| Formula | Symmetry | System | Method | Remark | Result |
|---|---|---|---|---|---|
| CaGeN2 | I-42d | (110) surface, 7.7 Å film | r2SCAN+D3(BJ) | - | E_vac − E_CBM 2.33 eV |
| ordered HfS0.5Se1.5 | Pm | - | GLLB-SC | - | direction-averaged hole mass m_h (harmonic mean) 0.319 m_e |
| ordered GeAs0.5P0.5 | Cm | - | PBE+D3(BJ) | - | cell parameter a 14.90 Å; cell parameter along the b axis 3.757 Å; cell parameter along the c axis 9.236 Å; density ρ 4.895 g/cm3; mean nearest-neighbour distance 2.412 Å; ∠(a, c) of the conventional cell 98.72 ° |
| Ni2Cu5 | C2/m | - | EAM (force field) | without LO-TO splitting | ω_max(Γ) 247 1/cm |